DFT results

At the r²SCAN level, chromium at the coincidence-lattice interface between Ru(0001) and the O-terminated (0001) face of α-quartz SiO2 (one solute per 0.82 nm² of interface, lattice-matched at 13:4 surface cells with a 13.9° twist, mismatch strain of -0.9% and -0.9% taken up by SiO2) (remark: not checked against measurements; an idealized interface, with no sites tried inside the SiO2) shows a minimum segregation energy over all sites, relative to a substitutional site in bulk Ru (negative if bound) of -2.11 eV.
At the r²SCAN level, Ag at the (21-31) TB in hcp Ru (solute swapped for a Ru atom 1.6 Å from the plane of the boundary, one per 0.93 nm² of boundary area) (remark: this method missed its lab check) shows an impurity segregation energy with respect to the substitutional position in bulk Ru (negative = attractive) of -0.79 eV.
At the RPBE level, Mn at the coincidence interface of Ru(0001) with bcc Ta(110) (one solute atom per 0.76 nm², matched at 6:5 surface cells, rotated by 19.5°, Ta strained by 0.2% and -1.8%) (remark: not checked against measurements; an idealized interface, with no sites tried inside the Ta) shows a minimum segregation energy over all sites, relative to a substitutional site in bulk Ru (negative if bound) of -0.11 eV.
At the r²SCAN level, P at the coincidence interface of Ru(0001) with N-terminated wurtzite AlN(000-1) (substituting on the most open Ru site, one solute atom per 0.76 nm², matched at 4:3 surface cells, rotated by 30°, AlN strained by 0.5% and 0.5%) (remark: not checked against measurements; an idealized interface, with no sites tried inside the AlN) shows an impurity segregation energy with respect to the substitutional position in bulk Ru (negative = attractive) of -1.78 eV.